First-principles data

Within DFT (r2SCAN), brownmillerite-type Ca2Fe2O5 is found to have a theoretical density of 4.07 g cm⁻³ and an atomisation energy per atom of 5.50 eV per atom. Experiment gives it a density of 3.98 g/cm³.
Within r2SCAN+D4, As2Se3 in Pna21 is found to have a theoretical density of 4.52 g cm⁻³ and a ΔE vs. competing phases of 22 meV per atom. Experimentally, As2Se3 (amorphous) has a density of 4.61 g/cm³ (298 K).
Within DFT (r2SCAN), Mg5Ti2Nb2C3O6 in P-3m1 is found to have a theoretical density of 4.93 g cm⁻³, a ΔE vs. competing phases of 36 meV per atom, an atomisation energy per atom of 6.13 eV per atom and an electronic density of states at the Fermi level N(EF) of 0.12 per eV per atom.
Within DFT (r2SCAN), CaNi2Al3 in P6/mmm is found to have a theoretical density of 4.09 g cm⁻³, a ΔE vs. competing phases of 80 meV per atom, an atomisation energy per atom of 4.17 eV per atom and an electronic density of states at the Fermi level N(EF) of 0.63 per eV per atom.
Within BEEF-vdW, CsTh6Al7Ge2Si9 in P-6m2 is found to have a theoretical density of 6.23 g cm⁻³, a ΔE vs. competing phases of 14 meV per atom and an electronic density of states at the Fermi level N(EF) of 0.55 per eV per atom.
ReCl3 in R-3m was studied in r2SCAN+rVV10, where its theoretical density equals 4.77 g cm⁻³, its ΔE vs. competing phases equals -75 meV per atom and its atomisation energy per atom equals 3.90 eV per atom. Experiment gives it a density of 4.81 g/cm³ (hexagonal) and a cohesive energy of 3.65 eV per atom (heats of formation).
SrCa3P2I2 in R-3m was studied in DFT (r2SCAN), where its theoretical density equals 3.48 g cm⁻³, its ΔE vs. competing phases equals 13 meV per atom and its atomisation energy per atom equals 3.80 eV per atom.
Within DFT (r2SCAN), YZrRe2Os2 in P3m1 is found to have a theoretical density of 14.65 g cm⁻³, a ΔE vs. competing phases of 24 meV per atom, an atomisation energy per atom of 7.21 eV per atom and an electronic density of states at the Fermi level N(EF) of 0.92 per eV per atom.
ZnTe in Pnnm was studied in r2SCAN+rVV10, where its theoretical density equals 5.61 g cm⁻³ and its atomisation energy per atom equals 2.55 eV per atom. Experimentally, ZnTe (F-43m) has a cohesive energy of 106.3 kcal/mol. Experimentally, ZnTe (cubic, F-43m) has a density of 5.636 g/cm³ (single crystal, 298 K).
TmTi31C32 in Cm was studied in DFT (r2SCAN), where its theoretical density equals 5.08 g cm⁻³, its ΔE vs. competing phases equals 82 meV per atom and its electronic density of states at the Fermi level N(EF) equals 0.17 per eV per atom.
CsPaO3 in Pm-3m was studied in DFT (r2SCAN), where its theoretical density equals 7.87 g cm⁻³, its ΔE vs. competing phases equals 5 meV per atom and its atomisation energy per atom equals 6.41 eV per atom.
Within DFT (r2SCAN), LiInF4 in Pbcn is found to have a theoretical density of 4.75 g cm⁻³, a ΔE vs. competing phases of -23 meV per atom and an atomisation energy per atom of 4.20 eV per atom.
Sc2ON in P63/mmc was studied in DFT (r2SCAN), where its theoretical density equals 4.39 g cm⁻³, its ΔE vs. competing phases equals 91 meV per atom, its atomisation energy per atom equals 6.60 eV per atom and its electronic density of states at the Fermi level N(EF) equals 0.33 per eV per atom.
Li3Zr2Ir4Te12 in Pm was studied in r2SCAN+rVV10, where its theoretical density equals 8.07 g cm⁻³, its ΔE vs. competing phases equals 43 meV per atom, its atomisation energy per atom equals 4.36 eV per atom and its electronic density of states at the Fermi level N(EF) equals 0.28 per eV per atom.
LuMgAlO4 in Pnma was studied in DFT (r2SCAN), where its theoretical density equals 6.98 g cm⁻³, its ΔE vs. competing phases equals 77 meV per atom and its atomisation energy per atom equals 6.36 eV per atom.
GeTa2O6 in Cc was studied in DFT (r2SCAN), where its theoretical density equals 7.74 g cm⁻³, its ΔE vs. competing phases equals 18 meV per atom and its atomisation energy per atom equals 6.78 eV per atom.